Computed values

RPBE run on O at the Σ13 (510)[001] symmetric tilt grain boundary in bcc Mo, 1.32 solute atoms per nm² (remark: the same calculation in r2SCAN missed its lab check) finished: impurity segregation energy at its preferred segregation site, relative to its preferred site in bulk molybdenum (negative if bound) = -2.42 eV
transition-state theory on rev-vdW-DF2//r2SCAN+rVV10 (no better than guessing on published processes) run on pair of bare W(110) and, as its reference, amorphous SiO2 with 4.1 OH/nm², initial uptake of MoOCl4 with no inhibitor, gas-phase precursor at a pressure of 10 Pa (remark: this method missed its lab check on sticking probabilities; first steps on ideal surfaces, not a film's selectivity; one patch of a glass that a learned potential made; the slab has a lower form; this approach missed its lab check on selectivity; uptake on W(110) may be too high) finished: log10 of the uptake rate ratio of W(110) to SiO2 at 250 °C = 2.3, log10 of the uptake rate ratio of W(110) to SiO2 at 400 °C = 2.9, log10 of the uptake rate ratio of W(110) to SiO2 at 550 °C = 3.2
r2SCAN run on polar orthorhombic (Pca21) ZrO2 with In on 12.5% of the cation sites and Nb on 12.5% of the cation sites, stress-free, one quasi-random Zr24In4Nb4O64 cell, single domain, axis 1 the long one and 3 along the polarization as counted from fluorite (remark: not checked against measurements) finished: piezoelectric coefficient d33 = -2.4 pm/V, piezoelectric coefficient d31 = -11.3 pm/V, piezoelectric coefficient d32 = -2.5 pm/V, piezoelectric coefficient d15 = -7.0 pm/V, piezoelectric coefficient d24 = 8.9 pm/V, d33,f of a substrate-clamped film along the c axis = -5.38 pm/V
r2SCAN run on Pt7Cu (Fm-3m, cubic) finished: a-axis length = 7.8084 Å; vs measured: a = 7.789 Å (kitagohaite, Ca7Ge type, powder XRD)
r2SCAN on HSE06 geometries run on β-Si3N4 (P63/m), vacancy of N next to interstitial H, charge +1, spin 1/2, on the N site with 3 Si at a mean 1.73 Å, about Cs symmetry, nucleus: N with 3 Si at 1.69 to 1.74 Å, 3.16 Å from the atom with the most spin (remark: this charge is never the stable one; in a test radical the isotropic part was over 25% off the all-electron value) finished: ¹⁴N Fermi contact hyperfine constant = 27.5 MHz, dipolar hyperfine coupling T of ¹⁴N (A∥ = A_iso + 2T) = 4.13 MHz
scalar-relativistic MP2 run on isolated neutral Na–Al atom pair, classical trajectories on the repulsive branch of the lowest potential curve found, at the stated c.m. energy (remark: not checked against measurements) finished: transport cross-section σ_tr at E = 100 eV = 2.31 Å², transport cross-section σ_tr at E = 300 eV = 1.31 Å², transport cross-section σ_tr at E = 1000 eV = 0.529 Å², transport cross-section σ_tr at E = 3000 eV = 0.210 Å²
r2SCAN run on Zn_Al at the Σ5 (210)[001] STGB in L1₂ Al3Sc, solute swapped for an Al atom 2.2 Å from the plane of the boundary, one per 1.12 nm² of boundary area (remark: not checked against measurements) finished: solute binding energy relative to a substitutional site in bulk Al3Sc, negative if bound = -0.25 eV
r2SCAN+rVV10//rev-vdW-DF2 run on CH3F–NiSi(010) adsorption system (nickel/silicon surface termination, Miller indices in the b < a < c setting) (remark: the same calculation in rev-vdW-DF2 missed its lab check on binding energies) finished: Gibbs free energy change on adsorption (harmonic) at 200 °C and 10 Pa = 0.70 eV, Gibbs free energy change on adsorption (harmonic) at 300 °C and 10 Pa = 0.89 eV, Gibbs free energy change on adsorption (harmonic) at 400 °C and 10 Pa = 1.07 eV